Simulation summary

Task: estimate the DFT-PBE result for Sn₄Hf₃GeN₈ (#6) (remark: doubtful: it includes the strain energy of another functional's geometry).
Answer: formation energy referenced to the Ima2 phases of SnGeN₂ and SnHfN₂ 2.528 meV per atom